Computed values

amorphous ternary oxide containing gallium and zinc in a mole ratio of 5 to 1, O atom (bonded to 3 Ga; 2.66 Å from the defect) at an O vacancy holding two H (charge +2; as one H on metal and a hydroxyl; the missing O was bonded to 2 Ga and 1 Zn; nearest metals Ga at 1.8 Å, Ga at 2.1 Å, Zn at 2.5 Å, Ga at 2.9 Å and Ga at 3.1 Å) by r²SCAN (remark: such values missed their lab check; a learned potential made the glass) → NQCC C_Q for ¹⁷O 5.36 MHz, electric-field-gradient (EFG) asymmetry η 0.30